Task: estimate the r2SCAN, of the electrons alone, at long wavelengths result for monoclinic HgGaBSe₄ (Pc).
Answer: birefringence 0.064 and refractive index 2.807